Within ωB97M-V//ωB97X-D3(BJ), the gas-phase dissociation TaPhF4⁺ → TaPhF3⁺ + F (remark: not checked against measurements) is found to have a D(0 K) of 3.46 eV. an isolated pair of neutral He and Ni atoms (lowest electronic state found, head-on collision, by centre-of-mass energy) was studied in scalar-relativistic r²SCAN (remark: not checked against measurements), where its distance of closest approach at 1000 eV equals 0.2213 Å and its distance of closest approach at 3000 eV equals 0.1218 Å. The reaction N-H* + HfCl4 → N-HfCl3* + HCl at a full inhibitor layer of benzenethiol (bound by PhSH + NH2* → C6H5S* + NH3; 3.4 per nm²), less one molecule per cell, on amorphous Si3N4 film surface with NH2 and NH site densities of 4.3 and 4.3 nm⁻², respectively (1.16 nm² periodic slab, gas held at 10 Pa) was studied in transition-state theory on ωB97M-V//r²SCAN+rVV10 (remark: not checked against measurements; its edge-sharing tetrahedra may be unusually reactive; one patch of a glass that a learned potential made; the slab has a lower form; with estimated vibrations), where its log10 of the net rate per site in s⁻¹ at 150 °C, for this reaction in the absence of competing ones equals -5.4, its log10 of the net rate per site in s⁻¹ at 250 °C, for this reaction in the absence of competing ones equals -2.3 and its log10 of the net rate per site in s⁻¹ at 350 °C, for this reaction in the absence of competing ones equals -2.0. Within DFT-HSE06, a single Ti atom adsorbed on free-standing puckered GeS monolayer (remark: the defect holds the carrier little better than the perfect sheet does; the same atoms are lower as another defect; such values missed their lab check) is found to have a transition level ε(-/0) measured from the VBM of 2.55 eV, a transition level ε(-/0) measured down from the CBM of -0.09 eV and an ε(0/-1) vs. vacuum of -3.04 eV.